[LC-ωPBE-D3(BJ)/SMD//B3LYP-D4] aqueous cleavage of the Si-N bond of Si(NH2)2-NH in the ring Si(NH2)2NH(SiH2NH)2 (a cluster model of silicon nitride) by F⁻, 3 added explicit waters, c(etchant) = 1 mol/L, along the associative path (remark: this method missed its lab check; in ωB97M-V/SMD it lies below a neighboring minimum, so is no barrier from that side): Gibbs energy of the first transition state relative to the separated reactants (Si-F forms, 25 °C) = 55.9 kJ/mol
[r2SCAN-D4/SMD//B3LYP-D4] aqueous-phase hydrolysis of the Si-N linkage by H3O⁺ in the Si(OH)3-NHSi(CH3)3 cluster representing SiCN, 3 added explicit waters, c(etchant) = 1 mol/L, along the associative path (remark: this method missed its lab check; the vibrations don't confirm a saddle): Gibbs energy of the first transition state relative to the separated reactants (Si-O forms, 25 °C) = 22.8 kJ/mol